Simulation summary

[HISS + one-dimensional multiphonon theory with HSE06 coupling] monoclinic HfO2, Ba substituting for Hf neighboring F substituting for O, O site with 3 Hf ligands, mean bond length 2.08 Å, net spin moment 1 μB when the charge is -2 and 0 μB when it is -3 (remark: it has rearranged away from the named sites; one charge is never the lowest (negative U); such values missed their lab check badly, and real capture can be far faster): electron capture cross-section σ_n at 300 K via direct multiphonon emission, defect charge q = -2 before capture = 6.1e-20 cm²
[rev-vdW-DF2] uncovered (0001) face of ruthenium, band of the scissor of CH2 bonded to C and three Ru (one mode per cell) at the reacting site before the step Et* → CH2=CH2* + H* (earlier: Et is adsorbed alone), lateral cell size 1.0 nm² (remark: such values missed their lab check in r2SCAN+rVV10): harmonic wavenumber = 1156 cm^-1
[HSE06 ΔSCF on r²SCAN+rVV10 geometries] a-InGaZnO4 with OH coverage of 6.9 nm⁻², C atom (in C3H10NOSn; bonded to 3 H and Sn) of the adsorbed product of the step O-SnMe(NMe2)2* + H2O → O-SnMe(NMe2)(OH)* + HNMe2 (earlier: SnMe(NMe2)3 binds at O-H and loses NMe2 as HNMe2), coverage 0.86 × 10¹⁴ cm⁻² (remark: its lab check passed, but had no case like this; one small patch, and a learned potential made the glass; the surface is metastable, as it has a lower form; the product may have lower forms): C 1s core-level binding energy (CLBE, from the surface's pre-adsorption vacuum level, aligned to one measured peak) = 289.82 eV
[harmonic transition-state theory on rev-vdW-DF2] SiH4* → SiH3* + H*, Ni/Si-terminated NiSi(111), 0.6 iPr-dad nm⁻² precoverage, 1.54 nm² cell, iPr-dad: 1,4-diisopropyl-1,4-diazabutadiene (remark: this method missed its lab check on clean surfaces' barriers): 200 °C forward rate constant, log10(k/s⁻¹) = 9.6, 300 °C forward rate constant, log10(k/s⁻¹) = 9.7, 400 °C forward rate constant, log10(k/s⁻¹) = 9.8, common logarithm of the rate constant of the back reaction in s⁻¹ per site, at 300 °C and unit coverages = 0.4, log10 of the probability of reaction per impinging gas molecule at 300 °C, provided the layer does not block it = -1.5
[ωB97M-V/SMD//B3LYP-D4] Si–N bond cleavage in the silicon nitride cluster model Si(NH2)2(OH)-N(SiH3)2 by F⁻ with NH4⁺ in aqueous solution, 3 additional explicit water molecules, 1 M preassociated etchant, associative pathway (remark: this method missed its lab check; probably overstates the barrier, as another protonated group would leave first; ωB97M-V's Si-N barriers are far below those from measured etch rates): Gibbs free energy barrier at 25 °C (largest rise from the reactants or any preceding minimum) = 74.6 kJ/mol, log10(k_Eyring/s⁻¹) per bond at 25 °C with 1 mol/L pre-associated etchant = -0.3
[r²SCAN-D4/SMD//B3LYP-D4] the aqueous cleavage of the Si-C bond of Si(OH)3-CH3 (a cluster model of a low-k organosilicate) by water, no further explicit waters, etchant at 1 mol/L, direct path with no adduct (remark: this method missed its lab check): Gibbs free energy barrier at 25 °C (largest rise from the reactants or any preceding minimum) = 192.4 kJ/mol, log10(k_Eyring/s⁻¹) per bond at 25 °C in pure water = -20.9
[HSE06-D3(BJ)//r²SCAN+rVV10] α-cristobalite SiO2(101) terminated by 4.9 non-geminal single silanol groups per nm², reaction O-GeCl3* + Sb(SiMe3)3 → O-GeCl2(Sb(SiMe3)2)* + SiMe3Cl (ligand swap with a co-reactant; following O-H* + GeCl4 → O-GeCl3* + HCl; the grafted Ge is bonded to one O of the surface), 1.63 nm² slab cell (remark: not checked against measurements): energy of the separated products relative to the separated reactants = -1.39 eV, reaction energy from separated reactants to separated products, best site found = -1.73 eV, ΔE_rxn from the separated reactants to the adsorbed products, prior to desorption = -2.14 eV, energy required to desorb the gaseous product = 0.75 eV
[RPBE on r²SCAN geometries] hexagonal SiC (P63mc), C knock-on, single 51.4 eV recoil event, 4H structure, one of the nonequivalent lattice sites, 4-fold coordinated by Si, 192-atom simulation cell, T = 0 K, initial velocity along [0.45 0.55 -1 0.12] at 26° to a nearest-neighbor direction, aimed 0.8 Å wide of the C atom 3.0 Å ahead (remark: not checked against measurements): maximum potential energy along the trajectory relative to the perfect crystal = 38.93 eV